Calculated properties

crystal; case; functional; remark; shortest bond from adsorbate N to surface Mo [Å]
imidazole adsorbed on Mo(110), with half a layer of O in threefold hollows (2×1); coverage 0.89 per nm², intact; rev-vdW-DF2; at best metastable, as a reacted form is lower in r2SCAN+rVV10; 2.30